Relaxed structures from a DFT study of O2 adsorbed on GaN(0001), with three F for every four top Ga atoms

They can include metastable forms and reference structures, such as a clean host or a free molecule. Learned potentials proposed many of the starting structures, and made any amorphous part.

A slab (F9Ga48H9N48O2, net moment 2 μB), relaxed in r2SCAN+rVV10 with the first 57 atoms held:
116
Lattice="11.0056 0 0 -5.5028 9.5311 0 0 0 28" pbc="T T F"
H 1.827 0.012 5
H -0.903 1.589 5
H 1.827 3.165 5
H 7.33 3.189 5
H 4.599 4.766 5
H 7.33 6.342 5
H 1.827 6.366 5
H -0.903 7.943 5
H 1.827 9.519 5
N 7.339 0.003 6.02
N 4.586 1.589 5.953
N 10.085 1.589 6.02
N 1.836 3.18 6.02
N 7.339 3.174 6.02
N -0.917 4.766 5.953
N 4.582 4.766 6.02
N -3.667 6.357 6.02
N 1.836 6.351 6.02
N -0.921 7.943 6.02
N 4.586 7.943 5.953
N -3.667 9.528 6.02
Ga 3.708 0.068 6.603
Ga 0.917 1.589 6.64
Ga 6.341 1.589 6.603
Ga 3.708 3.109 6.603
Ga -1.795 3.245 6.603
Ga 0.839 4.766 6.603
Ga 6.42 4.766 6.64
Ga -1.795 6.286 6.603
Ga 3.708 6.422 6.603
Ga 0.917 7.943 6.64
Ga 6.341 7.943 6.603
Ga 3.708 9.463 6.603
N 3.668 0 8.559
N 9.171 0 8.559
N 0.917 1.589 8.559
N 6.42 1.589 8.559
N -1.834 3.177 8.559
N 3.668 3.177 8.559
N 0.917 4.766 8.559
N 6.42 4.766 8.559
N -1.834 6.354 8.559
N 3.668 6.354 8.559
N -4.586 7.943 8.559
N 0.917 7.943 8.559
Ga 1.834 0 9.197
Ga 7.337 0 9.197
Ga -0.917 1.589 9.197
Ga 4.586 1.589 9.197
Ga 1.834 3.177 9.197
Ga 7.337 3.177 9.197
Ga -0.917 4.766 9.197
Ga 4.586 4.766 9.197
Ga -3.668 6.354 9.197
Ga 1.834 6.354 9.197
Ga -0.917 7.943 9.197
Ga 4.586 7.943 9.197
N 1.833 0.009 11.148
N 4.614 1.594 11.108
N 1.831 3.139 11.124
N 7.344 3.202 11.136
N -0.931 4.749 11.12
N 4.564 4.776 11.124
N 1.839 6.347 11.148
N -3.676 6.389 11.114
N -0.887 7.937 11.112
N 10.08 1.583 11.194
N 4.581 7.942 11.196
N 1.826 9.525 11.177
Ga 3.698 0.004 11.726
Ga 3.676 3.156 11.743
Ga 0.911 4.735 11.725
Ga 6.406 4.804 11.723
Ga -1.832 6.361 11.718
Ga 6.428 1.623 11.793
Ga 9.161 3.187 11.836
Ga 3.658 6.343 11.844
Ga 0.917 7.915 11.826
Ga -4.574 7.961 11.839
Ga 0.917 1.577 11.851
Ga 3.65 9.525 11.86
N 3.781 0 13.607
N 0.879 4.654 13.62
N 6.365 4.897 13.616
N -1.824 6.372 13.614
N 6.455 1.7 13.739
N 3.697 3.118 13.651
N 0.927 1.563 13.847
N 9.136 3.223 13.833
N 3.633 6.304 13.848
N 0.92 7.856 13.817
N -4.543 7.988 13.823
N 3.6 9.514 13.871
Ga 7.188 0.024 14.332
Ga 1.915 3.174 14.339
Ga 4.588 4.664 14.316
Ga -0.916 4.848 14.313
Ga -3.591 6.363 14.344
Ga 2.037 0.018 14.413
Ga 4.603 1.556 14.428
Ga 10.062 1.6 14.435
Ga 7.251 3.382 14.378
Ga 1.751 6.163 14.416
Ga -0.965 7.929 14.362
Ga 4.598 7.918 14.427
F 5.516 3.492 15.645
F 5.746 0.181 15.687
F 3.004 1.389 15.662
F 2.436 4.472 15.686
F 7.934 5.024 15.665
F -0.076 5.944 15.671
F -2.434 8.053 15.655
F -0.993 1.72 16.2
F 4.835 7.687 16.17
O 2.173 7.1 16.797
O 2.261 8.281 17.024

A slab (F9Ga48H9N48O2, net moment 2 μB), relaxed in r2SCAN+rVV10 with the first 57 atoms held:
116
Lattice="11.0056 0 0 -5.5028 9.5311 0 0 0 28" pbc="T T F"
H 1.827 0.012 5
H -0.903 1.589 5
H 1.827 3.165 5
H 7.33 3.189 5
H 4.599 4.766 5
H 7.33 6.342 5
H 1.827 6.366 5
H -0.903 7.943 5
H 1.827 9.519 5
N 7.339 0.003 6.02
N 4.586 1.589 5.953
N 10.085 1.589 6.02
N 1.836 3.18 6.02
N 7.339 3.174 6.02
N -0.917 4.766 5.953
N 4.582 4.766 6.02
N -3.667 6.357 6.02
N 1.836 6.351 6.02
N -0.921 7.943 6.02
N 4.586 7.943 5.953
N -3.667 9.528 6.02
Ga 3.708 0.068 6.603
Ga 0.917 1.589 6.64
Ga 6.341 1.589 6.603
Ga 3.708 3.109 6.603
Ga -1.795 3.245 6.603
Ga 0.839 4.766 6.603
Ga 6.42 4.766 6.64
Ga -1.795 6.286 6.603
Ga 3.708 6.422 6.603
Ga 0.917 7.943 6.64
Ga 6.341 7.943 6.603
Ga 3.708 9.463 6.603
N 3.668 0 8.559
N 9.171 0 8.559
N 0.917 1.589 8.559
N 6.42 1.589 8.559
N -1.834 3.177 8.559
N 3.668 3.177 8.559
N 0.917 4.766 8.559
N 6.42 4.766 8.559
N -1.834 6.354 8.559
N 3.668 6.354 8.559
N -4.586 7.943 8.559
N 0.917 7.943 8.559
Ga 1.834 0 9.197
Ga 7.337 0 9.197
Ga -0.917 1.589 9.197
Ga 4.586 1.589 9.197
Ga 1.834 3.177 9.197
Ga 7.337 3.177 9.197
Ga -0.917 4.766 9.197
Ga 4.586 4.766 9.197
Ga -3.668 6.354 9.197
Ga 1.834 6.354 9.197
Ga -0.917 7.943 9.197
Ga 4.586 7.943 9.197
N 1.849 0.019 11.134
N 4.617 1.593 11.137
N 1.831 3.152 11.123
N -0.955 4.755 11.132
N 4.58 4.784 11.111
N 1.817 6.342 11.139
N -3.67 6.372 11.099
N -0.891 7.937 11.138
N 4.565 7.933 11.147
N 7.343 0.004 11.189
N -0.905 1.59 11.189
N 7.333 3.176 11.159
Ga 3.679 3.187 11.73
Ga 0.885 4.732 11.73
Ga 6.416 4.798 11.749
Ga -4.583 7.953 11.74
Ga 3.697 0.006 11.752
Ga 0.938 1.583 11.85
Ga 9.155 3.177 11.848
Ga 3.642 6.336 11.798
Ga -1.856 6.36 11.759
Ga 0.937 7.929 11.82
Ga 3.685 9.524 11.838
Ga 6.427 1.602 11.866
N 3.697 3.215 13.627
N 0.823 4.645 13.626
N 6.39 4.893 13.631
N -4.583 7.995 13.635
N -1.889 6.393 13.689
N -1.738 9.53 13.684
N 9.131 3.184 13.839
N 3.579 6.309 13.771
N 0.951 7.886 13.81
N 3.718 9.492 13.823
N 0.993 1.568 13.857
N 6.434 1.623 13.884
Ga -0.911 7.908 14.242
Ga 1.928 3.212 14.338
Ga 4.641 7.828 14.287
Ga -0.889 1.593 14.431
Ga 4.537 1.664 14.378
Ga 7.246 3.379 14.44
Ga -0.979 4.84 14.363
Ga 4.616 4.752 14.371
Ga 1.722 6.153 14.386
Ga -3.543 9.465 14.358
Ga 1.868 9.516 14.429
Ga 7.293 6.427 14.469
F 3.257 1.596 15.749
F 5.505 3.563 15.675
F 2.449 4.61 15.655
F 8.02 4.914 15.668
F -0.049 5.956 15.679
F 5.432 6.681 15.669
F -3.068 8.098 15.684
F -0.765 1.725 16.19
F 1.973 9.334 16.188
O -0.626 8.718 16.474
O -0.42 8.109 17.49

A slab (F9Ga48H9N48O2, net moment 2 μB), relaxed in r2SCAN+rVV10 with the first 57 atoms held:
116
Lattice="11.0056 0 0 -5.5028 9.5311 0 0 0 28" pbc="T T F"
H 1.827 0.012 5
H -0.903 1.589 5
H 1.827 3.165 5
H 7.33 3.189 5
H 4.599 4.766 5
H 7.33 6.342 5
H 1.827 6.366 5
H -0.903 7.943 5
H 1.827 9.519 5
N 7.339 0.003 6.02
N 4.586 1.589 5.953
N 10.085 1.589 6.02
N 1.836 3.18 6.02
N 7.339 3.174 6.02
N -0.917 4.766 5.953
N 4.582 4.766 6.02
N -3.667 6.357 6.02
N 1.836 6.351 6.02
N -0.921 7.943 6.02
N 4.586 7.943 5.953
N -3.667 9.528 6.02
Ga 3.708 0.068 6.603
Ga 0.917 1.589 6.64
Ga 6.341 1.589 6.603
Ga 3.708 3.109 6.603
Ga -1.795 3.245 6.603
Ga 0.839 4.766 6.603
Ga 6.42 4.766 6.64
Ga -1.795 6.286 6.603
Ga 3.708 6.422 6.603
Ga 0.917 7.943 6.64
Ga 6.341 7.943 6.603
Ga 3.708 9.463 6.603
N 3.668 0 8.559
N 9.171 0 8.559
N 0.917 1.589 8.559
N 6.42 1.589 8.559
N -1.834 3.177 8.559
N 3.668 3.177 8.559
N 0.917 4.766 8.559
N 6.42 4.766 8.559
N -1.834 6.354 8.559
N 3.668 6.354 8.559
N -4.586 7.943 8.559
N 0.917 7.943 8.559
Ga 1.834 0 9.197
Ga 7.337 0 9.197
Ga -0.917 1.589 9.197
Ga 4.586 1.589 9.197
Ga 1.834 3.177 9.197
Ga 7.337 3.177 9.197
Ga -0.917 4.766 9.197
Ga 4.586 4.766 9.197
Ga -3.668 6.354 9.197
Ga 1.834 6.354 9.197
Ga -0.917 7.943 9.197
Ga 4.586 7.943 9.197
N 7.366 0.012 11.124
N 4.577 1.571 11.115
N 10.07 1.588 11.135
N 1.804 3.161 11.111
N 7.308 3.203 11.117
N -0.92 4.785 11.117
N 4.578 4.768 11.148
N 1.855 6.329 11.134
N -0.889 7.952 11.132
N 7.336 6.351 11.184
N 4.597 7.945 11.207
N -3.659 9.524 11.175
Ga 6.413 1.597 11.735
Ga 3.639 3.156 11.729
Ga 9.148 3.204 11.729
Ga 0.966 7.941 11.732
Ga 0.891 1.591 11.787
Ga 0.903 4.744 11.781
Ga 6.393 4.759 11.832
Ga 3.669 6.343 11.848
Ga -1.804 6.373 11.786
Ga -1.806 9.523 11.81
Ga 9.175 0.014 11.851
Ga -4.566 7.943 11.865
N 6.392 1.614 13.633
N 3.581 3.091 13.612
N 9.093 3.263 13.616
N 1.076 7.943 13.629
N 0.832 1.579 13.716
N 0.871 4.706 13.706
N -1.744 6.426 13.732
N 6.345 4.754 13.826
N 3.663 6.321 13.846
N -1.75 9.499 13.799
N 9.173 0.044 13.863
N -4.506 7.942 13.912
Ga 1.91 0.121 14.333
Ga -3.558 6.251 14.331
Ga 1.763 6.269 14.337
Ga 7.278 0.083 14.351
Ga 4.607 1.642 14.362
Ga -1.003 1.759 14.371
Ga 1.811 3.142 14.44
Ga 7.32 3.136 14.391
Ga 4.444 4.598 14.411
Ga -0.955 4.744 14.412
Ga -0.682 7.947 14.357
Ga 4.594 7.941 14.437
F 2.494 1.453 15.686
F 8.104 1.919 15.679
F 5.207 3.02 15.662
F -0.245 3.129 15.655
F 2.747 4.467 15.671
F -2.658 5.021 15.675
F 0.264 6.523 15.659
F 0.331 9.377 15.669
F 4.588 7.925 16.215
O -3.478 8.52 16.927
O -3.601 7.321 16.964

A slab (F9Ga48H9N48O2, net moment 2 μB), relaxed in r2SCAN+rVV10 with the first 57 atoms held:
116
Lattice="11.0056 0 0 -5.5028 9.5311 0 0 0 28" pbc="T T F"
H 1.827 0.012 5
H -0.903 1.589 5
H 1.827 3.165 5
H 7.33 3.189 5
H 4.599 4.766 5
H 7.33 6.342 5
H 1.827 6.366 5
H -0.903 7.943 5
H 1.827 9.519 5
N 7.339 0.003 6.02
N 4.586 1.589 5.953
N 10.085 1.589 6.02
N 1.836 3.18 6.02
N 7.339 3.174 6.02
N -0.917 4.766 5.953
N 4.582 4.766 6.02
N -3.667 6.357 6.02
N 1.836 6.351 6.02
N -0.921 7.943 6.02
N 4.586 7.943 5.953
N -3.667 9.528 6.02
Ga 3.708 0.068 6.603
Ga 0.917 1.589 6.64
Ga 6.341 1.589 6.603
Ga 3.708 3.109 6.603
Ga -1.795 3.245 6.603
Ga 0.839 4.766 6.603
Ga 6.42 4.766 6.64
Ga -1.795 6.286 6.603
Ga 3.708 6.422 6.603
Ga 0.917 7.943 6.64
Ga 6.341 7.943 6.603
Ga 3.708 9.463 6.603
N 3.668 0 8.559
N 9.171 0 8.559
N 0.917 1.589 8.559
N 6.42 1.589 8.559
N -1.834 3.177 8.559
N 3.668 3.177 8.559
N 0.917 4.766 8.559
N 6.42 4.766 8.559
N -1.834 6.354 8.559
N 3.668 6.354 8.559
N -4.586 7.943 8.559
N 0.917 7.943 8.559
Ga 1.834 0 9.197
Ga 7.337 0 9.197
Ga -0.917 1.589 9.197
Ga 4.586 1.589 9.197
Ga 1.834 3.177 9.197
Ga 7.337 3.177 9.197
Ga -0.917 4.766 9.197
Ga 4.586 4.766 9.197
Ga -3.668 6.354 9.197
Ga 1.834 6.354 9.197
Ga -0.917 7.943 9.197
Ga 4.586 7.943 9.197
N 1.842 0.004 11.145
N 4.609 1.587 11.133
N 1.827 3.147 11.119
N -0.944 4.75 11.124
N 4.578 4.785 11.116
N 1.826 6.344 11.148
N -3.667 6.375 11.104
N -0.881 7.941 11.131
N 7.338 0.008 11.183
N -0.904 1.596 11.18
N 7.329 3.181 11.156
N 4.564 7.938 11.154
Ga 3.671 3.18 11.716
Ga 0.894 4.731 11.732
Ga 6.414 4.801 11.743
Ga -1.836 6.359 11.726
Ga 9.182 0.006 11.833
Ga 0.935 1.576 11.85
Ga 9.154 3.18 11.839
Ga 3.651 6.344 11.823
Ga 0.943 7.932 11.83
Ga 6.409 7.944 11.775
Ga -1.81 9.528 11.753
Ga 6.42 1.606 11.855
N 3.679 3.191 13.61
N 0.841 4.64 13.628
N 6.384 4.904 13.637
N -1.833 6.382 13.641
N 6.396 7.952 13.693
N -1.744 9.509 13.685
N 9.196 0.013 13.796
N 9.119 3.201 13.822
N 3.609 6.313 13.806
N 0.967 7.893 13.828
N 0.987 1.548 13.852
N 6.41 1.644 13.861
Ga 4.593 4.713 14.323
Ga -0.897 7.9 14.271
Ga 7.36 0.02 14.422
Ga -0.898 1.614 14.43
Ga 4.521 1.645 14.363
Ga 1.918 3.187 14.356
Ga 7.239 3.378 14.429
Ga -0.955 4.829 14.351
Ga 1.744 6.148 14.4
Ga -3.613 6.412 14.382
Ga 4.581 7.913 14.376
Ga -3.552 9.438 14.367
F 8.02 4.964 15.648
F -2.964 8.008 15.643
F 3.23 1.588 15.732
F 5.484 3.604 15.671
F 2.436 4.571 15.662
F -0.055 5.981 15.664
F 4.862 7.563 16.092
F 7.422 0.026 16.187
F -0.716 1.941 16.159
O -0.6 8.739 16.503
O -0.286 8.144 17.5
